Computed values

MgZn7Se8 [F-43m], interstitial C, an ordered alloy, with the pure elements as reservoirs
functional: r2SCAN with HSE06 band edges
remark: a lower state may be missing; not checked against measurements
formation energy (E_F = E_g/2): 5.39 eV
lowest-formation-energy charge state at midgap: 0.00 e

uncovered (111) face of rhodium, band of the bend of NH bonded to N and two Rh (the higher in wavenumber of 2 such; one mode per cell) at the reacting site after the step N2H4 → NHNH2* + H* (N2H4 dissociates at a bond to H), cell covering 1.0 square nanometres
functional: r2SCAN+rVV10
remark: such values missed their lab check in r2SCAN+rVV10; the product may have lower forms
harmonic wavenumber: 1312 cm-1
harmonic wavenumber after deuteration (H → D): 1026 cm-1